* ordered Ta<sub>0.5</sub>Nb<sub>0.5</sub>Pt<sub>7</sub> (space group P4/mmm, No. 123): DFT (r2SCAN) volume 15.5 Å³ per atom
* NaLiUS<sub>3</sub> (space group P2<sub>1</sub>/m, No. 11): DFT (r2SCAN) volume 22.1 Å³ per atom